The (11-20) surface of CuInO2 (space group P3m1) (5.2 Å film) was studied in DFT (PBEsol), where its specific surface energy equals 0.86 J m-2. Within PET-OMat-S+D3(BJ) (machine-learned potential), a neutral Si-on-Ge antisite defect in rhombohedral Ge3Si3N8 (space group R3, No. 146) (28-atom cell, μi = μi(pure element)) is found to have a defect formation enthalpy ΔHf of -2.51 eV.